Calculated properties

| crystal | space group | system | method | remark | result |
|---|---|---|---|---|---|
| Ru2Al3 | I4/mmm | vacancy on the Ru sublattice (V_Ru) | PBEsol + transition-state theory with r2SCAN vibrations | the same calculation in r2SCAN missed its lab check on diffusion in compounds; uses lower magnetic states in which it wasn't relaxed | log10 of the defect's own diffusion coefficient in cm²/s at 300 °C (in the basal plane) -24.1 |
| chlorinated monoclinic HfO2(-111) (2.3 terminal + 6.9 bridging Cl nm⁻²) | - | etch step *HfCl3 + HCl(g) → *HfCl3-Cl + H (on 1 O) (HCl splitting its H-Cl bond), 1.31 nm² cell | transition-state theory on HSE06-D3(BJ)//r2SCAN+rVV10 | not checked against measurements; includes the strain of a crowded layer | log10 of the rate of crossing the barrier in s⁻¹ (from the gas at 1 Torr, per free site, 25 °C) -17.2; log10 of the rate of crossing the barrier in s⁻¹ (from the gas at 1 Torr, per free site, 250 °C) -8.8; log10 of the rate of crossing the barrier in s⁻¹ (from the gas at 1 Torr, per free site, 600 °C) -4.3; log10 of the rate constant of crossing the barrier in s⁻¹ (from the adsorbed state, 25 °C) -12.8; log10 of the rate constant of crossing the barrier in s⁻¹ (from the adsorbed state, 250 °C) -2.4; log10 of the rate constant of crossing the barrier in s⁻¹ (from the adsorbed state, 600 °C) 3.1 |
| bare Cu(111) | - | ordered monolayer of the thiol C11H22S (R-SH → RS* + ½ H2, R = undec-10-enyl), 5.21 molecules per nm², 2 per cell | r2SCAN+rVV10 on rev-vdW-DF2 geometries | this kind of calculation missed its lab check; without the metal adatoms that real thiolates bind; such changes were mostly too negative | change in work function on coating -1.15 eV |
| the reaction SiCH3* → CH3* + Si* on Si-terminated CoSi2(111) precovered with 16.1 Si per nm² | - | 1.12 nm² cell | harmonic transition-state theory on RPBE//rev-vdW-DF2 | - | log10 of the forward rate constant in s⁻¹ (200 °C) -7.9; log10 of the forward rate constant in s⁻¹ (300 °C) -4.2; log10 of the forward rate constant in s⁻¹ (400 °C) -1.6; log10 of the backward rate constant in s⁻¹ (300 °C, per site at unit coverages) -5.7 |
| 4H-SiC | - | Al replacing Si (Al_Si), 4H polytype, hexagonal (h) Si site, charge -1 | r²SCAN | - | on-site force constant of Al (softest direction) 20.0 eV/Å²; on-site force constant of Al (intermediate direction) 20.7 eV/Å²; on-site force constant of Al (stiffest direction) 20.7 eV/Å² |
| pseudomorphic Rh/Ni(110) | - | - | RPBE | the same calculation in r2SCAN+rVV10 missed its lab check on wetting | energy per atom to add monolayer 1 from the unstrained bulk metal (negative if it wets) 0.16 eV; energy per atom to add monolayer 2 from the unstrained bulk metal 0.30 eV; change in surface energy from the first monolayer, against the bulk metal 0.28 J/m²; binding energy per atom of the first monolayer against free atoms (positive if bound) 4.83 eV; energy per atom to bury the first monolayer under the substrate's top layer -0.05 eV |
| benzaldehyde adsorbed on W(110), with half a layer of O in threefold hollows (2×1) | - | coverage 0.88 per nm², intact | vdW-DF2 | not checked against measurements | adsorption energy (negative if bound) -0.96 eV |
| amorphous oxide of In and Ga in the atomic ratio 3:1 | - | In atom (bonded to 6 O; 3.72 Å from the defect) at interstitial H (charge +1; as a hydroxyl; nearest metals In at 2.6 Å, In at 2.6 Å, Ga at 2.8 Å, In at 2.8 Å and In at 3.2 Å) | r²SCAN | not checked against measurements; a learned potential made the glass; includes a lasting rearrangement of the glass; without the cell's charged background, about 0.2 eV higher per unit of positive charge; with the core hole its sign may differ | initial-state In 1s binding-energy shift (relative to its element's mean in the defect-free film) -0.01 eV; initial-state In 1s binding-energy shift (relative to the same atom without the defect) -0.13 eV |